- gas-phase bond cleavage in TaCl(OH)⁻ yielding Ta(OH) + Cl⁻: ωB97M-V//ωB97X-D3(BJ) (remark: not checked against measurements; a ground state's spin is unsure) energy of dissociation at 0 K 2.67 eV
- α-cristobalite SiO2(101) with 4.9 single silanols per nm², etch step (*NH)(*O)2SiF + HF(g) → (*NH)(*O)SiF2 + *OH (HF breaking the Si-O back bond; NH in place of one of the site's O neighbours), 1.63 nm² cell: RPBE//r2SCAN+rVV10 (remark: r2SCAN+rVV10 missed its lab check on barriers) E_act (adsorbed reactants → TS) 1.54 eV, barrier height relative to the separated reactants 1.18 eV, E_a (reverse) 0.56 eV
- gas-phase oxidative addition of SiH2Cl2 to Ru(CH2CHCH2)2 to form RuH(CH2CHCH2)2(SiHCl2): ωB97X-D3(BJ) q_Hirshfeld(Ru) in the product 0.32 e
- single copper adatom on Mo(110) whose surface layer is a quarter Au: r2SCAN+rVV10 (remark: the added element's arrangement is assumed) distance to the closest Mo atom at the energetically most favorable site 2.53 angstrom, height above the topmost atom of the clean surface at the most stable adsorption site 1.46 angstrom, Bader charge in the most favourable adsorption site -0.18 e, adatom local spin magnetic moment, magnitude, by Hirshfeld analysis at the energetically most favorable site 0.00 μ_B
- Zn at the Σ5 (210)[001] symmetric tilt grain boundary in fcc Ir, substituting for Ir, 6.05 solute atoms per nm²: r2SCAN closest Zn-Ir approach 2.39 angstrom, Bader charge q_B of the Zn impurity 0.58 e, dilation normal to the GB plane relative to the clean GB -0.16 angstrom
- the 180° domain wall on (11-20) in wurtzite ZnO, the armchair inversion boundary, at +5% biaxial strain across the polar axis: r2SCAN+rVV10 (remark: not checked against measurements; small changes of the gap are unreliable) calculated energy band gap (of a single domain, on the supercell's k-mesh) 1.25 eV, calculated energy band gap (with the walls, on the supercell's k-mesh) 1.25 eV, valence-band edge shift with respect to the single domain 0.01 eV, conduction band edge relative to a single domain's 0.01 eV
- SiF3-OSi(NH2)3 (solvent: water), reactant, before attack at the bond written as a dash: ωB97M-V/SMD//B3LYP-D4 Wiberg bond order between the central Si and the leaving O 0.83, central Si atomic charge (IAO) 2.14 e, intrinsic atomic orbital (IAO) charge of the departing oxygen -1.02 e, highest occupied MO energy -9.486 eV, energy of the lowest unoccupied molecular orbital (which may be diffuse) 0.623 eV
- the reaction cyclo[CCCH2CHCHCCHCH]* + O* → cyclo[CCCHCHCCHCHCH]* + OH* on Rh(111): harmonic transition-state theory on r2SCAN+rVV10//rev-vdW-DF2 (remark: the same calculation in rev-vdW-DF2 missed its lab check on barriers; the slab's lower magnetic state isn't used) log10(k_f/s⁻¹) at 200 °C, per site at unit coverages 0.9, log10(k_f/s⁻¹) at 300 °C, per site at unit coverages 3.1, log10(k_f/s⁻¹) at 400 °C, per site at unit coverages 4.7, log10 of the reverse rate coefficient in s⁻¹ per surface site at 300 °C, for unit coverages of the reacting species 1.2
- IGZO [P2/m], complex formed by an Al atom occupying a Ga lattice site and the O self-interstitial, Ga and Zn ordered in rows, charge +1, spin 1/2, about Cs symmetry, nucleus: O with 1 Zn at 2.00 Å and 3 In at 2.15 to 2.18 Å, 3.77 Å from the atom with the most spin, mean of 2 alike: HSE06 site-projected net spin of p character (PAW sphere) 0.025 electrons
- BN [F-43m], Hf on B's site, charge +1, no free-carrier scattering: PBEsol (partly with r2SCAN force constants) + T-matrix and Boltzmann transport (remark: the same calculation in r2SCAN missed its lab check on dopants that give free carriers; the defect's scattering is probably a little low; from a small supercell, whose images affect the defect strongly) critical defect concentration for a 10% drop in κ_L at 300 K 2.4e+18 cm^-3, critical defect concentration for a 50% drop in κ_L at 300 K 3.6e+19 cm^-3
- gaseous Mo(acac)3, acac: acetylacetonate: r2SCAN-D4//PBE0-D3(BJ) energy of the broken-symmetry doublet relative to the quartet 50.7 kJ/mol
- β-gallium oxide [C2/m], Hg atom occupying a Ga lattice site, Ga site surrounded by 6 O atoms averaging 2.00 Å away, m_tot(q = +1) = 2 μB, m_tot(q = 0) = 1 μB: DD-r2SCAN (remark: such values missed their lab check) emission bandwidth at 0 K for electron capture by a center of charge +1 0.47 eV